Simulation summary

Crystal & Space group & Theory & Largest site-resolved magnetic moment [Bohr magnetons] & Magnetisation μ$_{0M}$ [T] & Absolute value of the spin polarization at E$_F$ [%] & E(lowest non-FM order) − E(FM) [meV per magnetic atom] & experiment \\
\hline
Ta$_3$MnRu$_4$ & P4/mmm & r2SCAN & 4.00 & 0.48 & 36 & 5 & - \\
Ti2Ga & P63/mmc & r2SCAN & 1.05 & 0.18 & 24 & 36 & - \\
quadruple perovskite YCu$_3$Mn$_4$O$_{12}$ & - & r2SCAN & 2.71 & 0.62 & 100 & -85 & saturation moment per atom 0.47 μB (distorted perovskite, NaMn7O12 type, 4.2 K, magnetisation isotherms) \\
NiRh$_2$F$_9$ & P321 & r2SCAN & 1.74 & 0.23 & 100 & 12 & - \\